HSE06+D3 run on CaThN2 (space group I41/amd) finished: heat of formation = -1.62 eV per atom